Computed values

α-quartz SiO2(10-10) with 7.6 vicinal silanols per nm², after adsorbing 4.6 HCl per nm², 1.31 nm² cell; r²SCAN+rVV10; number of broken back bonds per cell 0